Simulation summary

SrIr4Si3 (#123), 193Ir Mössbauer spectrum by r²SCAN -> ΔE_Q(Ir) 0.93 mm/s, principal EFG component V_zz at the Ir site 6.05 ×10²¹ V/m², Ir-site field-gradient asymmetry parameter 0.03
AgAu3Zn5 (#193) by r²SCAN -> principal EFG component V_zz at the Au site 6.30 ×10²¹ V/m², Au-site field-gradient asymmetry parameter 0.64, absolute value of the nuclear quadrupole coupling constant of gold 83.3 MHz, highest Au NQR frequency 44.4 MHz
double perovskite La2ZnPtO6, neutral V_Pt center, Pt-rich conditions by r²SCAN (remark: ends as Zn on Pt's site beside a vacancy of Zn) -> defect formation enthalpy ΔH_f 4.2 eV
MgBeSn2As4 (#82), O_As center by HSE -> (+/0) donor level above the valence band 0.32 eV, (+/0) donor level below the conduction band 0.95 eV, (0/-) acceptor level above the valence band 0.50 eV, (0/-) acceptor level below the conduction band 0.76 eV
Ba2PdIrO6 (#87) by r²SCAN -> absolute value of the nuclear quadrupole coupling constant of iridium 380 MHz, highest Ir NQR frequency 190 MHz
ScV2Ga4 (I4/mmm) by r²SCAN (remark: The state that began with all its spins parallel has lost its moments, and lies 115 meV per spin above this order in r2SCAN, which is far less than parallel spins do in the model. So its spins don't follow the model, and none of these values can be relied on) -> antiferromagnetic ordering temperature 981 K, T_ord (mean field) 1340 K, Curie–Weiss θ -716 K, energy width of the spin-wave spectrum 740 meV, maximum spin-wave velocity 180 km s⁻¹, lowest magnon velocity 140 km s⁻¹
CuAu4Zn4 (#139), 197Au Mössbauer spectrum by r²SCAN -> ΔE_Q(Au) -0.47 mm/s, principal EFG component V_zz at the Au site -4.31 ×10²¹ V/m², Au-site field-gradient asymmetry parameter 0.44
aluminum chloride oxide (#59), p-type conduction by HSE06 + SOC -> absolute Seebeck coefficient S(T = 900 K) at doping level N = 1e+18 cm⁻³ 845 uV/K, absolute Seebeck coefficient S(T = 900 K) at doping level N = 1e+19 cm⁻³ 647 uV/K, absolute Seebeck coefficient S(T = 900 K) at doping level N = 1e+20 cm⁻³ 449 uV/K, absolute Seebeck coefficient S(T = 900 K) at doping level N = 1e+21 cm⁻³ 256 uV/K
hcp thulium (#194) by HSE06+D3 (remark: 4f moments left out) -> magnetic moment 0.7 Bohr magnetons per atom [experiment: saturation moment per atom 7.14 μB]
Bi4Te3Se3 (#160), p-type conduction by HSE06 + SOC -> maximum power factor divided by relaxation time at room temperature 7.5 ×10¹⁰ W/(m K² s), maximum power factor divided by relaxation time at 600 K 17 ×10¹⁰ W/(m K² s), maximum power factor divided by relaxation time at 900 K 25 ×10¹⁰ W/(m K² s)
AgSeCl4 (#15) by r²SCAN+rVV10 shifted to the HSE06 gap -> n(589 nm) 1.69
CsKMnBr4 (#11) by r²SCAN + SOC -> orbital magnetic moment of manganese with spins along the b axis 0.015 μB, manganese orbital moment m_orb for the [1 0 0.54] spin direction 0.014 μB